{"compound": "amorphous indium-gallium oxide (2:1 In:Ga)", "system": "In atom (bonded to 5 O at 2.04 to 2.45 Å), quenched, defect-free, sample ID 6", "method": "r2SCAN with semicore states", "remark": "such values missed their lab check, which had only other elements; a learned potential made the glass", "¹¹⁵In NQCC (C_Q) [MHz]": 220}